Calculated properties

When tetragonal intermetallic La₅Cu₂Zn [I4/mcm] is calculated with r2SCAN, the logarithmic derivative of the magnetic moment with respect to volume is 3.93 and the hydrostatic bulk modulus is 38.6 GPa.